Computed values

Formula; Space group; Functional; Mean atomic volume [Å^3/atom]
InGaAl2As2Sb2; Fmm2; SevenNet-l3i5 (machine-learned potential); 28.3
AlNi2W; #225; DFT (LDA); 12.2